1. SrCaAg2 [P4/mmm], K at the Sr position, 1 in 8: r2SCAN cell parameter a 3.820 Å, unit-cell edge length c 7.542 Å, avg. dopant–NN distance (14 neighbors) 3.636 Å, volume change per atom 0.708 %